gas-phase reaction Al(iPr-amd)(CH3)2 → Al(CH3)3 + CH3CH(CH3)NCNCH(CH3)CH3, iPr-amd: N,N'-diisopropylacetamidinate | rev-vdW-DF2//PBE0-D3(BJ) (remark: not checked against measurements) | ΔH_r(T = 298 K): 250.6 kJ mol⁻¹
gas-phase insertion reaction of SiF2 with PtCl2(CO)2 giving Pt(SiClF2)Cl(CO)2 | ωB97M-V//ωB97X-D3(BJ) (remark: this method missed its lab check on transition metals' reaction enthalpies) | ΔH_r(T = 298 K): -261.6 kJ mol⁻¹ | reaction free energy ΔG at 100 °C and 1 bar: -201.1 kJ mol⁻¹ | reaction free energy ΔG at 200 °C and 1 bar: -184.0 kJ mol⁻¹ | reaction free energy ΔG at 300 °C and 1 bar: -166.9 kJ mol⁻¹ | reaction free energy ΔG at 400 °C and 1 bar: -149.8 kJ mol⁻¹
the gas-phase abstraction AlH(CH3)2 + H → AlH(CH2)(CH3) + H2 | PBE0-D3(BJ)//ωB97X-D3(BJ) | ΔH_r(T = 298 K): -16.1 kJ mol⁻¹
gas-phase reaction Al(CH3CH(CH2)CH3)2Cl → Al(CH3CH(CH2)CH3)(CH3)Cl + CH3CHCH2 | RPBE//PBE0-D3(BJ) (remark: not checked against measurements) | ΔH_r(T = 298 K): 38.2 kJ mol⁻¹
the gas-phase addition OsO4 + SiH4 → OsO3(SiH3)(OH) | PBE0-D3(BJ)//ωB97X-D3(BJ) (remark: not checked against measurements; a species has a lower, rearranged form) | ΔH_r(T = 298 K): 12.1 kJ mol⁻¹
gas-phase reaction Zr(OiPr)4 + HF → ZrF(OiPr)3 + iPrOH | PBE0-D3(BJ) (remark: not checked against measurements) | 298 K reaction enthalpy: -46.5 kJ mol⁻¹ | reaction entropy at a temperature of 298 K and a pressure of 1 bar: 28 J/(mol K)
gas-phase reaction Al(N(CH3)2)(CH3)2 → Al(CH3) + N(CH3)3 | r²SCAN-D4//PBE0-D3(BJ) (remark: not checked against measurements) | ΔH_r(T = 298 K): 278.9 kJ mol⁻¹
gas-phase reaction Al(EtCp)Cl2 → Al(CH3)Cl2 + cyclo[C(CH2)CHCHCHCH] | PBE0-D3(BJ) (remark: not checked against measurements) | ΔH_r(T = 298 K): 172.3 kJ mol⁻¹ | entropy change on reaction at a temperature of 298 K and a pressure of 1 bar: 183 J/(mol K)
gas-phase reaction GaH2(SMe) → GaH + MeSH | ωB97M-V//PBE0-D3(BJ) (remark: not checked against measurements) | 298 K reaction enthalpy: 146.5 kJ mol⁻¹ | ΔG_r at 298 K and 1 bar: 106 kJ mol⁻¹ | ΔG_r at 500 K and 1 bar: 78 kJ mol⁻¹ | ΔG_r at 700 K and 1 bar: 51 kJ mol⁻¹
gas-phase reaction WO2Cl → WOCl + O | PBE0-D3(BJ) (remark: not checked against measurements) | ΔH_r(T = 298 K): 663.0 kJ mol⁻¹ | entropy change on reaction at a temperature of 298 K and a pressure of 1 bar: 142 J/(mol K)
the gas-phase reaction HfI4 + Si(NH2)4 → Hf(NH2)I3 + SiI(NH2)3, second reactant: a molecular model of an amino group; surface modeled: silicon nitride | PW6B95-D3(BJ)//ωB97X-D3(BJ) (remark: not checked against measurements; the pair has a much lower bound form, so the molecule may stay on the site instead) | ΔH_r(T = 298 K): 42.9 kJ mol⁻¹
the gas-phase reaction GaEt3 + H2S → GaEt2(SH) + C2H6 | ωB97M(2)//PBE0-D3(BJ) (remark: not checked against measurements) | 298 K reaction enthalpy: -124.8 kJ mol⁻¹
gas-phase oxidative addition Mo(CH2CHCH2)Cp(CO) + H2 → MoH2(CH2CHCH2)Cp(CO) | r²SCAN-D4//ωB97X-D3(BJ) (remark: the same calculation in ωB97M-V missed its lab check on transition metals' reaction enthalpies) | ΔH_r(T = 298 K): -97.8 kJ mol⁻¹
the gas-phase reaction MoOCl4 + H2 → Mo(O)HCl3 + HCl | ωB97M(2)//PBE0-D3(BJ) (remark: not checked against measurements) | 298 K reaction enthalpy: 47.7 kJ mol⁻¹
the gas-phase reaction GaCl2(NEtMe) → GaCl2(NHMe) + C2H4 | ωB97M-V//PBE0-D3(BJ) (remark: not checked against measurements) | 298 K reaction enthalpy: 79.2 kJ mol⁻¹ | ΔG_r at 298 K and 1 bar: 30 kJ mol⁻¹ | ΔG_r at 500 K and 1 bar: -4 kJ mol⁻¹ | ΔG_r at 700 K and 1 bar: -38 kJ mol⁻¹
gas-phase reaction AlH2(CH3) → AlH + CH4 | r²SCAN-D4//PBE0-D3(BJ) (remark: not checked against measurements) | ΔH_r(T = 298 K): 130.0 kJ mol⁻¹
gas-phase reaction Ge(NMe2)2 → GeH(NMe2) + MeN=CH2 | r²SCAN-D4//PBE0-D3(BJ) (remark: not checked against measurements) | 298 K reaction enthalpy: 143.8 kJ mol⁻¹
gas-phase reaction CH3NCO → CH3N + CO | r²SCAN-D4//PBE0-D3(BJ) (remark: not checked against measurements) | ΔH_r(T = 298 K): 329.1 kJ mol⁻¹
gas-phase reaction WCl5 + SiF(OH)(OSiH3)2 → W(OSiF(OSiH3)2)Cl4 + HCl, second reactant: a molecular model of a silanol beside a fluoride; surface modeled: silica | ωB97M-V//ωB97X-D3(BJ) (remark: not checked against measurements; strong spin-orbit coupling is left out) | ΔH_r(T = 298 K): -49.9 kJ mol⁻¹ | reaction free energy ΔG at 100 °C and 1 bar: -26.9 kJ mol⁻¹ | reaction free energy ΔG at 200 °C and 1 bar: -21.1 kJ mol⁻¹ | reaction free energy ΔG at 300 °C and 1 bar: -15.4 kJ mol⁻¹ | reaction free energy ΔG at 400 °C and 1 bar: -9.9 kJ mol⁻¹
gas-phase ligand exchange between SiH3N(CH3)2 and SiCl4 to form SiH2ClN(CH3)2 and SiHCl3 | PW6B95-D3(BJ)//ωB97X-D3(BJ) (remark: not checked against measurements) | ΔH_r(T = 298 K): -27.1 kJ mol⁻¹
the gas-phase reaction ZnCl(NEtMe) → ZnCl(NHMe) + C2H4 | PBE0-D3(BJ) (remark: not checked against measurements) | 298 K reaction enthalpy: 97.2 kJ mol⁻¹ | reaction entropy at a temperature of 298 K and a pressure of 1 bar: 166 J/(mol K)
gas-phase reaction Sc(OMe)3 → ScH(OMe)2 + HCHO | ωB97M(2)//PBE0-D3(BJ) (remark: not checked against measurements) | 298 K reaction enthalpy: 265.1 kJ mol⁻¹
gas-phase reaction CH2CHCHCCH2 → CH2CHCCCH2 + H | r²SCAN-D4//PBE0-D3(BJ) (remark: not checked against measurements) | ΔH_r(T = 298 K): 333.4 kJ mol⁻¹
gas-phase ligand exchange between TaI5 and SiH2Cl2 to form TaHI4 and SiHCl2I | PW6B95-D3(BJ)//ωB97X-D3(BJ) (remark: not checked against measurements) | ΔH_r(T = 298 K): 29.7 kJ mol⁻¹